{"compound": "monoclinic Pd₈Al₂Bi", "space_group": "Cm, No. 8", "method": "DFT (r2SCAN)", "bare plasma frequency ωpl [eV]": 4.11, "RMS Fermi velocity [×10⁵ m/s]": 5.05, "electrical resistivity times electron MFP [×10⁻¹⁶ Ω m²]": 15.5, "ωp,min [eV]": 3.82, "maximum Drude plasma frequency [eV]": 4.58, "resistivity–mean free path product along the best axis [×10⁻¹⁶ Ω m²]": 12.9}
{"compound": "trigonal NaMnTeO₆", "space_group": "P3̄1c, No. 163", "method": "DFT (r2SCAN)", "μ_Mn [μB]": 1.98}
{"compound": "triclinic C₁₄H₂₆AuF₆N₁₀Ni₂O₄P", "space_group": "P1̄, No. 2", "method": "r²SCAN+rVV10", "dE_g/dP [meV/GPa]": -24.9, "computed band gap volume deformation potential [eV]": 0.43, "computed derivative of the smallest direct gap with respect to ln V [eV]": 0.37, "d ln μ/d ln V of the magnetic moment μ": -0.01, "bulk modulus [GPa]": 17.1}
{"compound": "tetragonal EuAg₄In₈", "space_group": "I4/mmm, No. 139", "method": "DFT (r2SCAN)", "elastic constant C11 [GPa]": 84.8, "elastic constant C12 [GPa]": 55.1, "elastic constant C13 [GPa]": 43.1, "elastic constant C33 [GPa]": 87.4, "elastic constant C44 [GPa]": 19.1, "elastic constant C66 [GPa]": 20.0}
{"compound": "C14H12N2O6Zn", "space_group": "C2/c", "method": "r²SCAN+rVV10", "average volume of nitrogen atoms by Bader partitioning [Å^3]": 13.6, "average volume of hydrogen atoms by Bader partitioning [Å^3]": 4.4, "average volume of zinc atoms by Bader partitioning [Å^3]": 10.4, "average volume of carbon atoms by Bader partitioning [Å^3]": 9.8, "average volume of oxygen atoms by Bader partitioning [Å^3]": 15.5}
{"compound": "monoclinic BaCaGeO₄", "space_group": "P2₁/m, No. 11", "method": "DFT (r2SCAN)", "elastic constant C44 [GPa]": 17.9, "elastic constant C55 [GPa]": 40.0, "elastic constant C66 [GPa]": 12.6, "elastic constant C15 [GPa]": -24.3, "elastic constant C25 [GPa]": -2.0, "elastic constant C35 [GPa]": -5.3}
{"compound": "monoclinic Mg₂MnTaN₄", "space_group": "P2/m, No. 10", "method": "DFT (r2SCAN)", "average volume of magnesium atoms by Bader partitioning [Å^3]": 4.7, "average volume of manganese atoms by Bader partitioning [Å^3]": 8.1, "average volume of tantalum atoms by Bader partitioning [Å^3]": 9.5, "average volume of nitrogen atoms by Bader partitioning [Å^3]": 13.6}
{"compound": "orthorhombic Hg₂ZnS₃", "space_group": "Cmc2₁, No. 36", "method": "DFT (r2SCAN)", "bulk modulus B [GPa]": 64}
{"compound": "orthorhombic LaMgZn", "space_group": "Pmma, No. 51", "method": "DFT (r2SCAN)", "absolute value of eQV_zz/h at the magnesium nucleus [MHz]": 6.76, "highest Mg NQR frequency [MHz]": 2.02, "Vzz(Zn) [×10²¹ V/m²]": 2.87, "zinc electric field gradient (EFG) asymmetry parameter": 0.46, "absolute value of eQV_zz/h at the zinc nucleus [MHz]": 8.47, "highest Zn NQR frequency [MHz]": 2.45}
{"compound": "monoclinic Cs₂NpSnS₄", "space_group": "P2/m, No. 10", "method": "r²SCAN+rVV10", "me* (DOS) [m₀]": 7.7, "effective density of states in the conduction band at 300 K [cm⁻³]": 5.4e+20, "separation between the lowest conduction band and the next one of the same spin [eV]": 0.02, "hole mass [m₀]": 0.71, "mh* (DOS) [m₀]": 0.84, "valence band effective density of states Nv at 300 K [cm⁻³]": 1.9e+19}
{"compound": "monoclinic Sr₃LaCr₂Mo₂O₁₂", "space_group": "Pm, No. 6", "method": "r²SCAN+U shifted to the HSE06 gap", "refractive index at 589 nm at 14° to the c axis": 2.14, "n (E ∥ b, λ = 589 nm)": 2.18, "n (λ = 589 nm, E at 14° to a)": 2.19}
{"compound": "MgPt2Zn", "space_group": "P4/mmm", "method": "DFT (r2SCAN)", "Re εr at 633 nm wavelength": -6.9, "absorptive part ε2 of the complex permittivity for 633 nm light": 16}
{"compound": "monoclinic KIrCl₄", "space_group": "C2/c, No. 15", "method": "DFT (r2SCAN)", "r2SCAN Eg w/o SOC [eV]": 2.36}
{"compound": "tetragonal AgPbSeF", "space_group": "P4/nmm, No. 129", "method": "DFT (r2SCAN)", "me* (DOS) [m₀]": 0.84, "effective density of states in the conduction band at 300 K [cm⁻³]": 1.9e+19, "energy of the next conduction band above the lowest one [eV]": 0.44, "hole mass [m₀]": 0.74, "mh* (DOS) [m₀]": 3.5, "valence band effective density of states Nv at 300 K [cm⁻³]": 1.6e+20}
{"compound": "triclinic C₃₄H₄₂Cl₂N₂", "space_group": "P1̄, No. 2", "method": "r²SCAN+rVV10", "occupation n_3p per Cl atom": 5.1, "VBM-referenced center of mass of the occupied Cl 3p partial DOS [eV]": -3.50}
{"compound": "rhombohedral Ca₂IrAl", "space_group": "R3m, No. 160", "method": "r²SCAN+rVV10", "remark": "metallic, and in good metals electrons carry most of the heat", "Pugh ratio (K/G)": 2.96, "longitudinal sound velocity vL [km s⁻¹]": 3.38, "transverse speed of sound [km s⁻¹]": 1.63, "mean acoustic wave velocity [km s⁻¹]": 1.83, "Debye temperature TD [K]": 179, "minimal lattice thermal conductivity (k_min) [W/(m K)]": 0.40}
{"compound": "monoclinic Bi₂SeSI₂", "space_group": "Pm, No. 6", "method": "r²SCAN+rVV10", "mh* (DOS) [m₀]": 3.1, "valence band effective density of states Nv at 300 K [cm⁻³]": 1.4e+20, "splitting of the top two valence bands [eV]": 0.19}
{"compound": "cubic Er₁₀Mn₁₃C₁₈", "space_group": "I4̄3m, No. 217", "method": "DFT (r2SCAN)", "occupation n_5d per Er atom": 2.1, "occupation n_3d per Mn atom": 5.7, "occupied Mn 3d band center relative to the Fermi level [eV]": -2.90, "occupation n_2p per C atom": 3.3, "occupied C 2p band center relative to the Fermi level [eV]": -3.99}
{"compound": "monoclinic SrSn(PO₄)₂", "space_group": "C2/c, No. 15", "method": "DFT (r2SCAN)", "elastic constant C11 [GPa]": 97.0, "elastic constant C12 [GPa]": 52.9, "elastic constant C13 [GPa]": 31.6, "elastic constant C22 [GPa]": 205, "elastic constant C23 [GPa]": 66.1, "elastic constant C33 [GPa]": 134}
{"compound": "monoclinic Pb₂CuO₂IBr", "space_group": "Cm, No. 8", "method": "hybrid DFT (HSE06)", "computed smallest direct band-gap energy Eg,dir [eV]": 1.84}
{"compound": "monoclinic CrPSeS₃", "space_group": "C2/m, No. 12", "method": "r²SCAN+rVV10", "electron effective mass m* [m₀]": 0.84}
{"compound": "hexagonal Sc₈Se", "space_group": "P6̄2m, No. 189", "method": "DFT (r2SCAN)", "occupation n_3d per Sc atom": 1.9, "occupied Sc 3d band center relative to the Fermi level [eV]": -0.95, "occupation n_4p per Se atom": 4.8, "occupied Se 4p band center relative to the Fermi level [eV]": -5.02}
{"compound": "orthorhombic Pb₄Ti₂Ta₂O₁₃", "space_group": "Imm2, No. 44", "method": "DFT (r2SCAN)", "electron effective mass m* [m₀]": 0.38}
{"compound": "tetragonal YCuAuSi₂", "space_group": "I4̄m2, No. 119", "method": "DFT (r2SCAN)", "occupation n_3p per Si atom": 3.2, "occupied Si 3p band center relative to the Fermi level [eV]": -4.09}